Computed values

Si4O5N2 on Si(001), O atom (bonded to 2 Si at 1.64 to 1.67 Å with an angle of 119°; 0.3 Å from the defect's centre; 1.3 Å into the amorphous Si4O5N2 from the interface) at an N vacancy (charge +1; 1.0 Å into the amorphous Si4O5N2 from the interface) in a stack
functional: r²SCAN ΔSCF on HSE06 geometries
remark: atoms' shifts narrowly missed their lab check; one small model of the interface; atoms move off their sites
O 1s chemical shift from the average binding energy in the bulk-like region of the amorphous Si4O5N2 in the absence of the defect: 0.08 eV

second transition state in the aqueous cleavage of the Si-Cl bond of Si(SiH3)3-Cl (a cluster model of silicon after a halogen's etch) by water, 3 further explicit waters, in pure water, associative path; at this point: Si-Cl breaks and H transfer
functional: ωB97M-V/SMD//B3LYP-D4
Wiberg bond index (WBI) for the Si-Cl bond to the departing group: 0.29
q_IAO(central Si): 0.36 e
IAO atomic charge on the departing Cl atom: -0.68 e

hcp Co (P63/mmc), Ta migration by the vacancy mechanism, path: the lowest for long-range travel, on Co's site, paired with a vacancy of Co
functional: RPBE
migration barrier: 0.98 eV

Ce-substituted HfO2 with the tetragonal P42/nmc structure and an Ce cation fraction of 6.25%, epitaxially strained to the (111) plane of the polar phase at 0% biaxial strain, in its own lowest-energy orientation, single Hf30Ce2O64 SQS
functional: HSE06 on r²SCAN+rVV10 geometries
remark: not checked against measurements
HOMO offset relative to the polar Pca2_1 film, with levels aligned at the anions: -0.19 eV
ΔEC relative to the polar Pca21 film (aligned at the anions): 0.07 eV

surface step CH3NCH2* + O* → CH3NCH* + OH* on the (111) face of copper
functional: harmonic transition-state theory on RPBE//rev-vdW-DF2
log10(k_rev/s⁻¹) at 300 °C, per site at unit coverages: 5.2

interstitial H near the interface of ZrO2/SiO2 on Si(001), 6.5 Å into the Si from interface 1, the upper (001) face of Si against SiO2, bonded to 2 Si at charge +1, bonded to 1 Si at charge -1, Fermi level at the VBM of Si, against H2 molecules
functional: hybrid DFT (HSE06)
remark: one site in one model; not checked against measurements
E_f (q = 0): 1.73 eV
E_f (q = -1): 2.41 eV

O interstitial in 1:1:4 (In:Ga:Zn) amorphous In-Ga-Zn oxide, site relaxing to a peroxide at q = 0, d(O–Zn) = 2.00 Å and d(O–In) = 2.23 Å on the first O, d(O–Zn) = 1.97, 1.98 Å on the second
functional: hybrid DFT (HSE06)
remark: a learned potential made the glass; not checked against measurements, and a related check on crystals missed; a single hole may be bound too weakly; one site in one model; includes a lasting rearrangement of the glass; a lower form of another sort isn't counted
U_eff: -0.63 eV

rs-Al0.83Sc0.17N with 12.5 cation% Gd, unstressed, disorder represented by a single Al34Sc8Gd6N48 quasirandom cell
functional: DFT (PBEsol)
remark: the same calculation in r2SCAN+rVV10 missed its lab check
relative energy with respect to the wurtzite phase: 178.7 meV per formula unit

gas-phase reaction TeHF → Te + HF
functional: r²SCAN-D4//PBE0-D3(BJ)
remark: not checked against measurements; spin-orbit coupling is treated only roughly
ΔH_298K for the reaction: 50.0 kJ mol⁻¹

wurtzite AlN (P63mc), C on N's site, net spin 1 μB at charge +4 and 0 μB at charge +3
functional: DFT (r2SCAN)
remark: it has rearranged away from the named sites; one charge is never the lowest (negative U); the spin is unsure; a lower electronic state was found; an unsure charge correction; one charge would lose its carrier to a band; such barriers missed their lab check, and real ones can be far lower
classical hole capture barrier at charge +3 from the configuration coordinate diagram: 0.37 eV
Marcus hole-capture barrier, q = +3: 0.35 eV

Mo(NtBu)2(NMe2)2 adsorbed on bare Mo(110), associative (non-dissociative) adsorption at 0.65 nm⁻²
functional: rev-vdW-DF2
remark: the same calculation in r2SCAN+rVV10 missed its lab check; at best metastable, as a reacted form is lower in r2SCAN+rVV10
adsorption energy, defined as E(adsorbate/surface) − E(surface) − E(free adsorbate): -4.69 eV

HfZrO4 (Cmmm), Zn on Zr's site
functional: DD-RSH-CAM
charge-state transition level (3+/2+) referenced to the VBM: 1.57 eV
charge-state transition level (3+/2+) under the CBM: 4.89 eV
charge-state transition level (2+/1-) referenced to the VBM: 1.75 eV
charge-state transition level (2+/1-) under the CBM: 4.70 eV
charge-state transition level (1-/2-) referenced to the VBM: 1.75 eV
charge-state transition level (1-/2-) under the CBM: 4.70 eV